DFT results

| formula | space group | system | theory | remark | result |
|---|---|---|---|---|---|
| ruthenium | P6_3/mmc | Ru-site S at the energy barrier top for 1/3[-12-10] shear on (10-10) | RPBE on r2SCAN geometries | not checked against measurements; a lower structure may be missing | segregation energy (on the site nearest the fault plane, negative if bound) -0.834 eV; segregation energy (on the lowest site near the fault, negative if bound) -0.867 eV |
| SiC | F-43m | Sn on Si's site at the extrinsic stacking fault on (111), charge 0 | DFT (r2SCAN) | not checked against measurements | segregation energy (on the site nearest the fault plane, negative if bound) 0.002 eV; segregation energy (on the lowest site near the fault, negative if bound) -0.042 eV; change in the fault energy per 1% of sites (estimated for a dilute random solution) 0.2 mJ/m² |
| rhodium | Fm-3m | Rh-site Sb at the energy barrier top for 1/6[11-2] shear on (111) | DFT (r2SCAN) | not checked against measurements | segregation energy (on the site nearest the fault plane, negative if bound) -0.195 eV; change in the fault energy per 1% of sites (estimated for a dilute random solution) -12.4 mJ/m² |
| germanium | Fd-3m | substitutional Ti on the Ge site at the (111) extrinsic stacking fault, defect charge of 0 | PBEsol on rescaled r2SCAN geometries (VASP) | not checked against measurements | segregation energy (on the site nearest the fault plane, negative if bound) -0.085 eV; segregation energy (on the lowest site near the fault, negative if bound) -0.137 eV |
| indium nitride | P6_3mc | Bi solute atom at an N lattice site near the I1 SF on (0001), defect charge of 0 | DFT (r2SCAN) | not checked against measurements | segregation energy (on the site nearest the fault plane, negative if bound) -0.115 eV; change in the fault energy per 1% of sites (estimated for a dilute random solution) -1.0 mJ/m² |
| AlIr | Pm-3m | Hf_Ir at the (110) APB, R = 1/2[1-11], after in-plane sliding away from the ideal structure | DFT (r2SCAN) | not checked against measurements | segregation energy (on the site nearest the fault plane, negative if bound) -1.801 eV |
| silicon | Fd-3m | Pd interstitial at the (111) ISF, defect charge of 0 | HSE06 on r2SCAN geometries (VASP) | not checked against measurements | segregation energy (on the lowest site in the fault, negative if bound) -0.101 eV |
| cadmium telluride | F-43m | indium replacing cadmium at the intrinsic stacking fault on the (111) plane, defect charge of +1 | DFT (r2SCAN) | not checked against measurements | segregation energy (on the site nearest the fault plane, negative if bound, from the side of the polar fault on which the guest's energy is lower) 0.006 eV; segregation energy (on the lowest site near the fault, negative if bound, from the side of the polar fault on which the guest's energy is lower) 0.001 eV |
| aluminum | Fm-3m | Cd solute atom at an Al lattice site, coherent TB on (111), | r2SCAN (VASP) | not checked against measurements | segregation energy (on the site nearest the fault plane, negative if bound) -0.027 eV |
| gallium antimonide | F-43m | beryllium replacing gallium at the intrinsic stacking fault on the (111) plane, defect charge of -1 | DFT (r2SCAN) | not checked against measurements | segregation energy (on the site nearest the fault plane, negative if bound, from the side of the polar fault on which the guest's energy is lower) 0.051 eV; segregation energy (on the lowest site near the fault, negative if bound, from the side of the polar fault on which the guest's energy is lower) 0.016 eV |
| boron nitride | F-43m | iron replacing boron at the intrinsic stacking fault on the (111) plane, defect charge of 0 | HSE06 on r2SCAN geometries | not checked against measurements; the reference site may not be converged; the guest's magnetic state differs between sites; this method finds another magnetic state | segregation energy (on the site nearest the fault plane, negative if bound) -0.025 eV; segregation energy (on the lowest site near the fault, negative if bound) -0.203 eV |
| gold | Fm-3m | Mo solute atom at an Au lattice site, coherent TB on (111), | DFT (r2SCAN) | not checked against measurements | segregation energy (on the site nearest the fault plane, negative if bound) 0.063 eV; segregation energy (on the lowest site near the fault, negative if bound) 0.019 eV |
| Cu | Fm-3m | Mn on Cu's site at the intrinsic stacking fault on (111) | DFT (r2SCAN) | not checked against measurements | segregation energy (on the site nearest the fault plane, negative if bound) -0.014 eV |
| Co/Si-terminated CoSi(100) with one Co atom 0.9 Å below the surface replaced by Ge | - | Ge displaced from the lattice site after relaxation | rev-vdW-DF2 | this method missed its lab check on pure metals | segregation energy (from the like site 4.3 Å deep, negative if this site is favored) -2.87 eV |
| gallium nitride | F-43m | germanium replacing gallium at the intrinsic stacking fault on the (111) plane, defect charge of +1 | HSE06 on r2SCAN geometries | not checked against measurements | segregation energy (on the site nearest the fault plane, negative if bound, from the side of the polar fault on which the guest's energy is lower) 0.086 eV; segregation energy (on the lowest site near the fault, negative if bound, from the side of the polar fault on which the guest's energy is lower) 0.000 eV |
| zinc oxide | P6_3mc | S_O at the PSF on the (11-20) plane, 1/2[1-101] shift, net charge 0 in units of the elementary charge | HSE06 on r2SCAN geometries | not checked against measurements | segregation energy (on the site nearest the fault plane, negative if bound) -0.127 eV |
| gallium arsenide | F-43m | substitutional Mg on the Ga site at the (111) extrinsic stacking fault, defect charge of -1 | r2SCAN (VASP) | not checked against measurements; uncertain by about 0.005 eV from the potential step across the fault | segregation energy (on the site nearest the fault plane, negative if bound, from the side of the polar fault on which the guest's energy is lower) -0.014 eV; segregation energy (on the lowest site near the fault, negative if bound, from the side of the polar fault on which the guest's energy is lower) -0.024 eV |
| ruthenium aluminide | Pm-3m | Cr_Al at the (110) APB, R = 1/2[1-11], after in-plane sliding away from the ideal structure | PBEsol on r2SCAN geometries | not checked against measurements; the guest's magnetic state differs between sites; this method finds another magnetic state | segregation energy (on the site nearest the fault plane, negative if bound) -0.042 eV |
| P in place of one Si atom 3.1 Å below the Ni-terminated δ-Ni2Si(100) surface | - | axes b < a < c | BEEF-vdW on rescaled rev-vdW-DF2 geometries | the same calculation in rev-vdW-DF2 missed its lab check on pure metals | segregation energy (from the like site 3.5 Å deep, negative if this site is favored) -0.06 eV |
| nickel monoaluminide | Pm-3m | Zr_Ni at the (110) APB, R = 1/2[1-11], after in-plane sliding away from the ideal structure | RPBE on r2SCAN geometries | not checked against measurements | segregation energy (on the site nearest the fault plane, negative if bound) -0.703 eV |